DFT (LDA) predicts that Na2O [Fm-3m] (+1.2% uniaxial strain along [111]) has a calculated electronic band gap of 2.16 eV.